Calculated properties

According to rev-vdW-DF2, Al(CH3CH(CH2)CH3)(Me-amd) adsorbed on Al/Sc-terminated Al3Sc(111) (Me-amd: N,N'-dimethylacetamidinate) (remark: this method missed its lab check) has a formation energy relative to Al(s), CH4(g), NH3(g) and H2(g) of 4.46 eV. According to rev-vdW-DF2, Cp adsorbed on Si-terminated C54-TiSi2(111) (remark: this method missed its lab check; the surface itself rearranges) has a ΔE_f [CH4(g)/H2(g) reference] of 5.29 eV. According to r2SCAN meta-GGA, interstitial F in amorphous InGaZnO4 (at a site where it rests at charge -1 as a fluoride ion, with F bonded to In at 2.08 Å, In at 2.15 Å, Fermi level at the conduction band minimum, against ½F2) (remark: a learned potential made the glass; not checked against measurements; one site in one model) has a defect formation energy E^f[X^q] for q = -1 of -2.89 eV. At the RPBE//rev-vdW-DF2 level, CH2C(CH2)NCHC adsorbed on Ni-terminated δ-Ni2Si(100) (axes b < a < c) (remark: the same calculation in rev-vdW-DF2 missed its lab check; the surface itself rearranges) shows a formation energy taking CH4(g), NH3(g) and H2(g) as reference states of 8.36 eV. According to DD-PBE0, oxygen interstitial defect in amorphous In-Ga-Zn oxide of metal composition In:Ga:Zn = 2:3:1 (at a site where it rests at charge 0 as a peroxide ion, with O bonded to In at 2.12 Å, In at 2.19 Å, and O bonded to Ga at 2.00 Å, Ga at 2.03 Å, Fermi level at the conduction band minimum, against ½O2) (remark: a learned potential made the glass; not checked against measurements, and a related check on crystals missed; a single hole may be bound too weakly; one site in one model) has a defect formation energy E^f[X^q] for q = -1 of -0.24 eV. According to RPBE//rev-vdW-DF2, Cp adsorbed on Si-terminated TaSi2(10-12) (remark: the same calculation in rev-vdW-DF2 missed its lab check) has a ΔE_f [CH4(g)/H2(g) reference] of 6.64 eV. At the r2SCAN+rVV10//rev-vdW-DF2 level, Si2 on Rh(111) (remark: the same calculation in rev-vdW-DF2 missed its lab check; an adsorbate's atoms are at most weakly bonded to each other; some starts fell apart, so it may be short-lived; the slab's lower magnetic state isn't used) shows a ΔE_f [SiH4(g)/H2(g) reference] of -2.96 eV. According to optB88-vdW//rev-vdW-DF2, CNC on Co(0001) (remark: the same calculation in rev-vdW-DF2 missed its lab check) has a formation energy taking CH4(g), NH3(g) and H2(g) as reference states of 4.44 eV.